First-principles data

Q: What does r²SCAN give for Co3PdB2 (space group Fmm2) (uniaxial strain ∥ [001]: +3%)?
A: The mean density of states in a window of roughly ±0.2 eV centred on E_F is 0.703 states/eV per atom, the spin polarisation in the vicinity of the Fermi level is -70.20 % and the highest spin moment of any atom is 1.498 μ_B.

Q: What does r²SCAN give for TaTiSi2 (space group Cmmm)?
A: The mean density of states in a window of roughly ±0.2 eV centred on E_F is 0.461 states/eV per atom and the average v_F is 4.765 10⁵ m/s.

Task: estimate the PBE+D3(BJ) result for rocksalt ZnSe.
Answer: mean density of states in a window of roughly ±0.2 eV centred on E_F 0.271 states/eV per atom, average v_F 4.996 10⁵ m/s and energy difference ΔE with respect to the zincblende phase 233.5 meV/atom

Task: estimate the GGA-PBEsol result for Zr6NiZn (space group Pm-3) (-1.6% uniaxial strain along [111]).
Answer: mean density of states in a window of roughly ±0.2 eV centred on E_F 1.256 states/eV per atom, strain energy -0.034 meV/atom and axial stress under uniaxial loading (tensile positive) -0.014 GPa

Q: What does GGA-PBEsol give for IrRhCu6 (space group P-6m2) (at 4 GPa)?
A: The mean density of states in a window of roughly ±0.2 eV centred on E_F is 0.884 states/eV per atom.

Q: What does GGA-PBEsol give for Na2InAl (space group F-43m)?
A: The mean density of states in a window of roughly ±0.2 eV centred on E_F is 0.200 states/eV per atom, the average v_F is 6.373 10⁵ m/s, the Hill shear modulus is 17.26 GPa, the polycrystalline Young's modulus (Hill) is 43.42 GPa, the stiffness matrix element C11 is 45.03 GPa and the stiffness matrix element C12 is 22.37 GPa.

Task: estimate the GGA-PBEsol result for B2 NiAl (space group Pm-3m) ((110) in-plane biaxial strain of -3%, no out-of-plane cell relaxation).
Answer: mean density of states in a window of roughly ±0.2 eV centred on E_F 0.391 states/eV per atom, average v_F 7.259 10⁵ m/s, strain energy 31.28 meV/atom and mean in-plane normal stress in the tension-positive convention -15.19 GPa

Q: What does GGA-PBEsol give for CrZn3As2Cl2 (space group Cmm2) (sheared by +6.75% between the [010] and [001] axes)?
A: The mean density of states in a window of roughly ±0.2 eV centred on E_F is 0.248 states/eV per atom, the spin polarisation in the vicinity of the Fermi level is 82.94 %, the highest spin moment of any atom is 3.297 μ_B, the strain energy is 7.283 meV/atom and the shear stress is 1.762 GPa.

Q: What does GGA-PBEsol give for B20 NiSi?
A: The mean density of states in a window of roughly ±0.2 eV centred on E_F is 0.343 states/eV per atom.

Task: estimate the vdW-DF-C09 result for TiPtS2Se2 (space group C2/m) (remark: doubtful).
Answer: mean density of states in a window of roughly ±0.2 eV centred on E_F 0.179 states/eV per atom

Task: estimate the optB88-vdW result for IrRh2 (space group P-3m1).
Answer: mean density of states in a window of roughly ±0.2 eV centred on E_F 1.249 states/eV per atom

Task: estimate the DFT-LDA result for TiMoN2 (space group P-3m1) (on the lattice of ZrMoN2) (remark: doubtful).
Answer: mean density of states in a window of roughly ±0.2 eV centred on E_F 0.312 states/eV per atom

Q: What does WC give for NiFe (space group Pm-3m)?
A: The mean density of states in a window of roughly ±0.2 eV centred on E_F is 1.540 states/eV per atom, the spin polarisation in the vicinity of the Fermi level is -81.70 % and the highest spin moment of any atom is 2.694 μ_B.
In experiments on Fe0.5Ni0.5 (alloy, Fm-3m), the ordered moment is 2.54 μB (single crystal, for Fe, 300 K, disordered, neutron scattering).

Task: estimate the GGA-PBEsol result for Ti5NiBSi2 (space group Amm2) (-1% biaxial strain in the (001) plane).
Answer: mean density of states in a window of roughly ±0.2 eV centred on E_F 0.937 states/eV per atom, strain energy 2.528 meV/atom and mean in-plane normal stress in the tension-positive convention -2.935 GPa

Q: What does GGA-PBE give for Ti3GaO6 (space group R3)?
A: The mean density of states in a window of roughly ±0.2 eV centred on E_F is 0.606 states/eV per atom, the spin polarisation in the vicinity of the Fermi level is 13.30 % and the highest spin moment of any atom is 0.345 μ_B.

Q: What does GGA-PBEsol give for BiCuCoSn (space group P3m1)?
A: The mean density of states in a window of roughly ±0.2 eV centred on E_F is 0.622 states/eV per atom, the average v_F is 4.918 10⁵ m/s, the directionally averaged bare plasma frequency is 4.834 eV, the bare in-plane plasma frequency ω_p,ab is 5.395 eV, the intraband plasma frequency ω_p (E ∥ c) is 3.450 eV and the direction-averaged ρλ is 11.26 10⁻¹⁶ Ω m².

Q: What does PBE+D3(BJ) give for NbPBr (space group P3m1)?
A: The mean density of states in a window of roughly ±0.2 eV centred on E_F is 0.873 states/eV per atom and the average v_F is 2.978 10⁵ m/s.

Q: What does GGA-PBE give for PVTe4 (space group Cmmm) (at 0.5 GPa)?
A: The mean density of states in a window of roughly ±0.2 eV centred on E_F is 0.827 states/eV per atom, the spin polarisation in the vicinity of the Fermi level is 36.05 % and the highest spin moment of any atom is 1.382 μ_B.

Q: What does GGA-PBE give for MoGeSi (space group I4mm) (+3% biaxial strain in the (001) plane, other dimensions held) (remark: doubtful)?
A: The mean density of states in a window of roughly ±0.2 eV centred on E_F is 0.137 states/eV per atom.

Q: What does GGA-PBE give for Li2AuCuCd4 (space group R3m) (on the lattice of Li2AuAgCd4)?
A: The mean density of states in a window of roughly ±0.2 eV centred on E_F is 0.303 states/eV per atom.

Task: estimate the r²SCAN result for Ta4CN3 (space group Pm-3m).
Answer: mean density of states in a window of roughly ±0.2 eV centred on E_F 0.409 states/eV per atom

Q: What does LDA+SOC give for MgSnBi2 (space group R3m) (remark: doubtful)?
A: The mean density of states in a window of roughly ±0.2 eV centred on E_F is 0.200 states/eV per atom.

Q: What does TPSS give for W7Mo (space group P-4m2) (+3% uniaxial strain along [110])?
A: The mean density of states in a window of roughly ±0.2 eV centred on E_F is 0.353 states/eV per atom.

Task: estimate the r²SCAN+rVV10 result for AlTlNP (space group P3m1).
Answer: mean density of states in a window of roughly ±0.2 eV centred on E_F 0.423 states/eV per atom and average v_F 5.454 10⁵ m/s